4H-SiC, nickel-on-silicon substitution (Ni_Si), 4H polytype, charge -1, spin 3/2, on the hexagonal site of Si, about C3v symmetry, nucleus: Ni with 4 C at 1.97 to 1.99 Å, part of the defect and with the most spin by r2SCAN on HSE06 geometries (remark: not checked against measurements) -> NQCC of ⁶¹Ni 1.23 MHz
wurtzite GaN, nickel interstitial (Ni_i), charge +2, spin 1, about C3v symmetry, nucleus: Ni with 6 N at 2.08 to 2.33 Å and 6 Ga at 2.29 to 2.63 Å, part of the defect and with the most spin by DD-PBE0 on HSE06 geometries (remark: not checked against measurements) -> NQCC of ⁶¹Ni -1.90 MHz